DFT results

The band of the rock of CH3 bonded to Si (the highest in wavenumber of 3 such; 3 modes per cell) at the reacting site after the step O-H* + SiMe3(NMe2) → O-SiMe3* + HNMe2 on OH-functionalized Si(111) surface with one group bonded to each top-layer Si (1.2 nm² cell) was studied in r²SCAN+rVV10 (remark: an idealized termination; the product may have lower forms), where its ν̃_harm of the band's lowest-wavenumber component equals 848 cm^-1, its maximum harmonic wavenumber among the band's modes equals 869 cm^-1, its ω$_{harm}$ for an E-field along the surface normal equals 867 cm^-1 and its harmonic vibrational frequency (E ∥ surface) equals 856 cm^-1.
Within r²SCAN+rVV10, the band of the bend of CH bonded to two C and Ir (mixed with the C-C stretch of CH bonded to two C and Ir; the highest in wavenumber of 5 such; 2 modes per cell) at the reacting site after the step RuCp2 → Ru(C5H5)* + C5H5* on adsorbate-free Ir(111) (1.0 nm² cell) (remark: such values missed their lab check in r2SCAN+rVV10; the product may have lower forms) is found to have a ν̃_harm of the band's lowest-wavenumber component of 1359 cm^-1 and a maximum harmonic wavenumber among the band's modes of 1390 cm^-1.
Within r²SCAN+rVV10, the band of the bend of OH bonded to two Al (mixed with the rock of CH3 bonded to Si; the lower in wavenumber of 2 such; 2 modes per cell) at the reacting site before the step O-H* + O-SiMe2(NMe2)* → (O)2SiMe2* + HNMe2 (earlier: SiMe2(NMe2)2 binds at O-H and loses NMe2 as HNMe2) on hydroxylated α-Al$_{2}$O$_{3}$(0001) slab bearing 15.3 bridging OH per square nanometer of surface (1.4 nm² cell) (remark: such values missed their lab check in r2SCAN+rVV10) is found to have a ν̃_harm of the band's lowest-wavenumber component of 844 cm^-1, a maximum harmonic wavenumber among the band's modes of 856 cm^-1, an ω$_{harm}$ for an E-field along the surface normal of 856 cm^-1 and a harmonic vibrational frequency (E ∥ surface) of 851 cm^-1.
Within r²SCAN+rVV10, the band of the rock of SH2 bonded to Zn (mixed with the wag of SH2 bonded to Zn; 2 modes per cell) at the reacting site after the step S-H* + SiMe3(NMe2) → S-SiMe3* + HNMe2 on mixed adlayer of H$_{2}$S, SH and H on sphalerite-structure ZnS(110), formed by adsorbing one molecule per top-layer Zn and dissociating a third of the molecules (1.2 nm² cell) (remark: the product may have lower forms) is found to have a ν̃_harm of the band's lowest-wavenumber component of 612 cm^-1 and a maximum harmonic wavenumber among the band's modes of 640 cm^-1.
The band of the bend of GeH bonded to three Ge (4 modes per cell) beside the reacting site before the step Si2H6(g) → Si2H5* + H* (at two bonded surface atoms (bare Ge and bare Ge)) on otherwise hydrogen-terminated Ge(110) surface (1.4 nm² cell) was studied in r²SCAN+rVV10, where its ν̃_harm of the band's lowest-wavenumber component equals 569 cm^-1 and its maximum harmonic wavenumber among the band's modes equals 580 cm^-1.
The band of the bend of CH bonded to two C and O (mixed with the umbrella of CH3 bonded to C; 3 modes per cell) at the reacting site after the step O-SiMe3* + [AlMe2(OiPr)]2 → O-Al2Me3(OiPr)2* + SiMe4 (earlier: SiMe3(NMe2) binds at O-H and loses NMe2 as HNMe2) on hydroxylated α-cristobalite SiO$_{2}$(101) (single silanols, 4.9 OH/nm²) (1.6 nm² cell) was studied in r²SCAN+rVV10 (remark: such values missed their lab check in r2SCAN+rVV10; the product may have lower forms), where its ν̃_harm of the band's lowest-wavenumber component equals 1349 cm^-1 and its maximum harmonic wavenumber among the band's modes equals 1385 cm^-1.
Within r²SCAN+rVV10, the band of the antisymmetric C-H stretch of CH3 bonded to In (4 modes per cell) at the reacting site after the step O-H* + InMe3 → O-InMe2* + CH4 on hydroxylated monoclinic HfO2(-111), with 2.3 terminal OH and 2.3 bridging OH per nm² (1.3 nm² cell) (remark: such values missed their lab check in r2SCAN+rVV10; noisy force constants; the product may have lower forms) is found to have a ν̃_harm of the band's lowest-wavenumber component of 3087 cm^-1, a maximum harmonic wavenumber among the band's modes of 3130 cm^-1, an ω$_{harm}$ for an E-field along the surface normal of 3100 cm^-1 and a harmonic vibrational frequency (E ∥ surface) of 3115 cm^-1.